{"formula": "a 4-atom Ir cluster on bare β-Mo2N(001)", "case": "lowest flat-lying form", "xc": "DFT-PBEsol", "closest Ir···Ir contact within the cluster [angstrom]": 2.65, "shortest bond length to surface N [angstrom]": 1.91, "total Bader charge of the cluster [e]": -2.37, "Hirshfeld-partitioned net spin moment on the supported cluster [μ_B]": 0.0, "adhesion energy from a single-point free-cluster reference at the supported geometry (positive if bound) [eV]": 19.79}
{"formula": "a 6-atom Ir cluster on monolayer MoSe2", "case": "lowest flat-lying form", "xc": "r²SCAN+rVV10", "remark": "the program warned about an electronic state", "closest Ir···Ir contact within the cluster [angstrom]": 2.29, "shortest bond length to surface Se [angstrom]": 2.36, "total Bader charge of the cluster [e]": -0.06, "Hirshfeld-partitioned net spin moment on the supported cluster [μ_B]": 2.2, "adhesion energy from a single-point free-cluster reference at the supported geometry (positive if bound) [eV]": 4.01}
{"formula": "adsorbed Ir cluster of size n = 2 on Ta(110)", "case": "lowest-energy non-flat-lying structure", "xc": "r²SCAN+rVV10", "closest Ir···Ir contact within the cluster [angstrom]": 2.34, "shortest bond length to surface Ta [angstrom]": 2.48, "total Bader charge of the cluster [e]": -1.38, "Hirshfeld-partitioned net spin moment on the supported cluster [μ_B]": 1.7, "adhesion energy from a single-point free-cluster reference at the supported geometry (positive if bound) [eV]": 7.47}
{"formula": "Ir_3 cluster on a 1T-HfS2 monolayer", "case": "lowest-energy configuration found, surface reaction allowed", "xc": "r²SCAN+rVV10", "remark": "it reacts with the surface, and a lower structure may well be missing", "closest Ir···Ir contact within the cluster [angstrom]": 2.65, "shortest bond length to surface S [angstrom]": 2.28, "total Bader charge of the cluster [e]": -0.53, "Hirshfeld-partitioned net spin moment on the supported cluster [μ_B]": 0.3, "adhesion energy from a single-point free-cluster reference at the supported geometry (positive if bound) [eV]": 11.57}
{"formula": "Ir_4 on NH-terminated TiN(111), NH filling every site of the next N layer", "case": "most stable of the structures adsorbed flat", "xc": "r²SCAN+rVV10", "remark": "a lower flat form between the capping groups may have been missed; an idealized termination", "closest Ir···Ir contact within the cluster [angstrom]": 2.33, "shortest bond length to surface H [angstrom]": 2.19, "total Bader charge of the cluster [e]": -0.52, "Hirshfeld-partitioned net spin moment on the supported cluster [μ_B]": 6.8, "adhesion energy from a single-point free-cluster reference at the supported geometry (positive if bound) [eV]": 2.11}
{"formula": "Ir_3 cluster on the clean α-MoO3(010) surface", "case": "lowest-energy non-flat-lying structure", "xc": "r²SCAN+rVV10", "closest Ir···Ir contact within the cluster [angstrom]": 2.34, "shortest bond length to surface O [angstrom]": 1.96, "total Bader charge of the cluster [e]": 1.88, "Hirshfeld-partitioned net spin moment on the supported cluster [μ_B]": 3.6, "adhesion energy from a single-point free-cluster reference at the supported geometry (positive if bound) [eV]": 5.51}
{"formula": "Ir_5 cluster on the clean ZrN(100) surface", "case": "most stable of the structures adsorbed flat", "xc": "r²SCAN+rVV10", "remark": "the flat form isn't level", "closest Ir···Ir contact within the cluster [angstrom]": 2.49, "shortest bond length to surface N [angstrom]": 1.96, "total Bader charge of the cluster [e]": -3.19, "Hirshfeld-partitioned net spin moment on the supported cluster [μ_B]": 0.0, "adhesion energy from a single-point free-cluster reference at the supported geometry (positive if bound) [eV]": 16.78}
{"formula": "Ir_3 cluster on the clean AlN(10-10) surface", "case": "lowest-energy non-flat-lying structure", "xc": "r²SCAN+rVV10", "closest Ir···Ir contact within the cluster [angstrom]": 2.37, "shortest bond length to surface N [angstrom]": 2.07, "total Bader charge of the cluster [e]": -0.60, "Hirshfeld-partitioned net spin moment on the supported cluster [μ_B]": 2.8, "adhesion energy from a single-point free-cluster reference at the supported geometry (positive if bound) [eV]": 6.75}
{"formula": "Ir_6 cluster on the clean IrO2(110) surface", "case": "most stable of the structures adsorbed flat", "xc": "r²SCAN+rVV10", "remark": "may include a change of the surface itself; the thin slab distorts", "closest Ir···Ir contact within the cluster [angstrom]": 2.34, "shortest bond length to surface O [angstrom]": 2.00, "total Bader charge of the cluster [e]": 1.84, "Hirshfeld-partitioned net spin moment on the supported cluster [μ_B]": 2.7, "adhesion energy from a single-point free-cluster reference at the supported geometry (positive if bound) [eV]": 14.12}
{"formula": "Ir_2 on clean W-terminated WC(0001)", "case": "lowest-energy non-flat-lying structure", "xc": "r²SCAN+rVV10", "closest Ir···Ir contact within the cluster [angstrom]": 2.35, "shortest bond length to surface W [angstrom]": 2.52, "total Bader charge of the cluster [e]": -0.88, "Hirshfeld-partitioned net spin moment on the supported cluster [μ_B]": 2.3, "adhesion energy from a single-point free-cluster reference at the supported geometry (positive if bound) [eV]": 6.42}
{"formula": "2-atom Ir cluster on the bare m-HfO2(-111) surface", "case": "most stable of the structures adsorbed flat", "xc": "r²SCAN+rVV10", "closest Ir···Ir contact within the cluster [angstrom]": 2.34, "shortest bond length to surface O [angstrom]": 2.05, "total Bader charge of the cluster [e]": -0.10, "Hirshfeld-partitioned net spin moment on the supported cluster [μ_B]": 1.8, "adhesion energy from a single-point free-cluster reference at the supported geometry (positive if bound) [eV]": 4.58}
{"formula": "iridium cluster (5 atoms) on SiO2 (α-cristobalite, (101) surface, 4.9 NH2 per nm²)", "case": "lowest-energy non-flat-lying structure", "xc": "r²SCAN+rVV10", "remark": "may include a change of the surface itself; the surface is metastable, as it has a lower form", "closest Ir···Ir contact within the cluster [angstrom]": 2.41, "shortest bond length to surface N [angstrom]": 2.15, "total Bader charge of the cluster [e]": -0.31, "Hirshfeld-partitioned net spin moment on the supported cluster [μ_B]": 4.8, "adhesion energy from a single-point free-cluster reference at the supported geometry (positive if bound) [eV]": 3.82}
{"formula": "a 2-atom Ir cluster on monolayer 1T-PtSe2", "case": "lowest flat-lying form", "xc": "r²SCAN+rVV10", "remark": "the flat form isn't level", "closest Ir···Ir contact within the cluster [angstrom]": 2.43, "shortest bond length to surface Se [angstrom]": 2.26, "total Bader charge of the cluster [e]": -0.03, "Hirshfeld-partitioned net spin moment on the supported cluster [μ_B]": 1.0, "adhesion energy from a single-point free-cluster reference at the supported geometry (positive if bound) [eV]": 3.56}
{"formula": "3-atom Ir cluster on Ru(0001), with a full layer of H in fcc hollows", "case": "lowest-energy configuration found, surface reaction allowed", "xc": "r²SCAN+rVV10", "remark": "it reacts with the surface, and a lower structure may well be missing", "closest Ir···Ir contact within the cluster [angstrom]": 2.60, "shortest bond length to surface H [angstrom]": 1.58, "total Bader charge of the cluster [e]": 0.15, "Hirshfeld-partitioned net spin moment on the supported cluster [μ_B]": 0.0, "adhesion energy from a single-point free-cluster reference at the supported geometry (positive if bound) [eV]": 12.23}
{"formula": "a 4-atom Ir cluster on monolayer WS2", "case": "lowest flat-lying form", "xc": "r²SCAN+rVV10", "closest Ir···Ir contact within the cluster [angstrom]": 2.44, "shortest bond length to surface S [angstrom]": 2.15, "total Bader charge of the cluster [e]": 0.21, "Hirshfeld-partitioned net spin moment on the supported cluster [μ_B]": 3.6, "adhesion energy from a single-point free-cluster reference at the supported geometry (positive if bound) [eV]": 4.13}